{"compound": "monoclinic ZrO2", "space_group": "P21/c", "system": "Al on Zr's site next to Sc on Zr's site, charge -1, spin 1/2, about C1 symmetry, nucleus: Zr with 7 O at 2.05 to 2.31 Å, 2.31 Å from the atom with the most spin", "method": "r2SCAN on HSE06 geometries", "remark": "this charge is never the stable one", "⁹¹Zr nuclear quadrupole coupling constant (NQCC) [MHz]": -39.8, "Voronoi spin population of the atom [electrons]": -0.013}
{"compound": "ordered Hf0.5Zr0.5O2", "space_group": "Pc, monoclinic", "system": "defect pair of C at the O position and F at the O position, polar orthorhombic phase, Hf and Zr in alternate (001) planes, charge -2, spin 1/2, on the O site with 1 Hf and 2 Zr at a mean 2.11 Å and the O site with 2 Hf and 2 Zr at a mean 2.19 Å, about C1 symmetry, nucleus: Zr with 6 O at 2.11 to 2.43 Å and 1 F at 2.14 Å, with the most spin", "method": "PBEsol on HSE06 geometries", "remark": "not checked against measurements", "⁹¹Zr nuclear quadrupole coupling constant (NQCC) [MHz]": 21.3}
{"compound": "zircon (O4SiZr)", "system": "F at the O position, charge 0, spin 1/2, about Cs symmetry, nucleus: Zr with 8 O at 2.12 to 2.31 Å, 3.63 Å from the atom with the most spin", "method": "DFT-HSE06", "remark": "not checked against measurements; this charge is never the stable one", "⁹¹Zr nuclear quadrupole coupling constant (NQCC) [MHz]": -22.8, "η": 0.13}
{"compound": "alpha-Al2O3", "space_group": "R-3c, rhombohedral", "system": "defect pair of Zn at the Al position and Zr at the Al position, charge -1, spin 1/2, about C1 symmetry, nucleus: Zr with 6 O at 1.96 to 2.23 Å, part of the defect and with the most spin", "method": "DFT-HSE06", "remark": "not checked against measurements", "⁹¹Zr nuclear quadrupole coupling constant (NQCC) [MHz]": -40.6, "η": 0.37}